ordered CdS0.75Se0.25 [P3m1]
functional: GLLB-SC
directional harmonic mean hole mass ⟨1/mh*⟩⁻¹: 0.422 mₑ

GeSnO4 [Cmmm]
functional: PW91
directional harmonic mean hole mass ⟨1/mh*⟩⁻¹: 1.405 mₑ

ordered Na0.5Li0.5NbO3 [R3], biaxially strained by +1.6% in the (11-20) plane, cell otherwise fixed
functional: DFT (PBE)
remark: doubtful
directional harmonic mean hole mass ⟨1/mh*⟩⁻¹: 3.143 mₑ

Al6PAs5 [P3m1]
functional: DFT (PBEsol)
directional harmonic mean hole mass ⟨1/mh*⟩⁻¹: 0.256 mₑ

K3CuCr2O8 [P-3m1]
functional: DFT (PBE)
remark: doubtful
directional harmonic mean hole mass ⟨1/mh*⟩⁻¹: 6.914 mₑ

GaB5As6 [Pmm2]
functional: DFT-LDA
directional harmonic mean hole mass ⟨1/mh*⟩⁻¹: 0.275 mₑ

ordered Mg0.375Zn0.625S [Pm], +1% (100) biaxial strain
functional: r2SCAN meta-GGA
directional harmonic mean hole mass ⟨1/mh*⟩⁻¹: 0.608 mₑ
strain-induced change in total energy: 1.476 meV per atom
mean in-plane stress (negative in compression): 1.160 GPa

rock-salt MgS [Fm-3m], -1% (001) biaxial strain
functional: GLLB-SC
directional harmonic mean hole mass ⟨1/mh*⟩⁻¹: 0.574 mₑ

lanarkite-type Pb2MoO5, -2% [010] uniaxial strain
functional: LAK
directional harmonic mean hole mass ⟨1/mh*⟩⁻¹: 1.800 mₑ

rutile GeO2
functional: DFT (PBEsol)
directional harmonic mean hole mass ⟨1/mh*⟩⁻¹: 1.275 mₑ

LaYSc2O6 [P4/mmm]
functional: r2SCAN meta-GGA
directional harmonic mean hole mass ⟨1/mh*⟩⁻¹: 0.727 mₑ

K2TeI6 [Fm-3m]
functional: r2SCAN meta-GGA
remark: doubtful
directional harmonic mean hole mass ⟨1/mh*⟩⁻¹: 0.853 mₑ

Li4AsF [R-3m]
functional: DFT (PBE)
directional harmonic mean hole mass ⟨1/mh*⟩⁻¹: 0.358 mₑ

ZnGeO2 [Cmc21], on the lattice of SnGeO2
functional: rev-vdW-DF2
directional harmonic mean hole mass ⟨1/mh*⟩⁻¹: 2.040 mₑ

BiSeCl [Pnma], sheared by +2.25% between the [010] and [001] axes
functional: DFT (PBE)
directional harmonic mean hole mass ⟨1/mh*⟩⁻¹: 1.015 mₑ

CsAgP2S6 [Imm2]
functional: DFT (PBE)
remark: doubtful
directional harmonic mean hole mass ⟨1/mh*⟩⁻¹: 1.524 mₑ

LaHO2 [P21/m], -4.5% biaxial strain in the (001) plane, other dimensions held
functional: DFT (PBEsol)
directional harmonic mean hole mass ⟨1/mh*⟩⁻¹: 3.151 mₑ
strain-induced change in total energy: 39.42 meV per atom
mean in-plane stress (negative in compression): -11.43 GPa

ordered MoS0.5Se1.5 [P-3m1]
functional: r2SCAN+rVV10
directional harmonic mean hole mass ⟨1/mh*⟩⁻¹: 0.903 mₑ

ordered Ga0.8Al0.2As [Imm2]
functional: PBE+D3
directional harmonic mean hole mass ⟨1/mh*⟩⁻¹: 0.097 mₑ

PbCd5S2Se4 [Cm], +0.75% [010] uniaxial strain
functional: DFT (PBEsol)
remark: doubtful
directional harmonic mean hole mass ⟨1/mh*⟩⁻¹: 0.892 mₑ

SnHfO4 [P-421m]
functional: r2SCAN meta-GGA
directional harmonic mean hole mass ⟨1/mh*⟩⁻¹: 1.705 mₑ

Ga2Al2SnO8 [C2/m], +1% (100) biaxial strain
functional: r2SCAN meta-GGA
remark: doubtful
directional harmonic mean hole mass ⟨1/mh*⟩⁻¹: 3.186 mₑ

CsPbClBr2 [P4/mmm], -3% [100] uniaxial strain
functional: DFT (PBE)
directional harmonic mean hole mass ⟨1/mh*⟩⁻¹: 0.167 mₑ
strain-induced change in total energy: 5.797 meV per atom
uniaxial normal stress (compression negative): -1.551 GPa

ordered Ga0.75Al0.25P0.875As0.125 [P3m1], biaxially strained by +2.25% in the (0001) plane, cell otherwise fixed
functional: DFT (PBEsol)
directional harmonic mean hole mass ⟨1/mh*⟩⁻¹: 0.290 mₑ
strain-induced change in total energy: 12.35 meV per atom
mean in-plane stress (negative in compression): 4.232 GPa

InAl2Sb3 [P1], +1.5% [001] uniaxial strain
functional: r2SCAN meta-GGA
directional harmonic mean hole mass ⟨1/mh*⟩⁻¹: 0.147 mₑ
strain-induced change in total energy: 1.787 meV per atom
uniaxial normal stress (compression negative): 1.179 GPa

YSc2In2N5 [Imm2]
functional: DFT (PBE)
remark: doubtful
directional harmonic mean hole mass ⟨1/mh*⟩⁻¹: 0.468 mₑ

Pb2ZrTiO6 [P4/mmm]
functional: DFT (PBEsol)
remark: doubtful
directional harmonic mean hole mass ⟨1/mh*⟩⁻¹: 0.454 mₑ

AgBS2 [R3m]
functional: DFT (PBE)
directional harmonic mean hole mass ⟨1/mh*⟩⁻¹: 0.664 mₑ

Cu4Sc3GaO8 [P-3m1]
functional: DFT (PBEsol)
remark: doubtful
directional harmonic mean hole mass ⟨1/mh*⟩⁻¹: 8.297 mₑ

GeSiO4 [P21], +1.5% biaxial strain in the (001) plane
functional: DFT (PBEsol)
directional harmonic mean hole mass ⟨1/mh*⟩⁻¹: 2.743 mₑ
strain-induced change in total energy: 0.612 meV per atom
mean in-plane stress (negative in compression): 0.692 GPa

Pt4P7Sb [R3]
functional: DFT (PBEsol)
directional harmonic mean hole mass ⟨1/mh*⟩⁻¹: 0.214 mₑ

CdAgPO4 [Cmcm], -0.5% (001) biaxial strain
functional: DFT (PBE)
remark: doubtful
directional harmonic mean hole mass ⟨1/mh*⟩⁻¹: 1.592 mₑ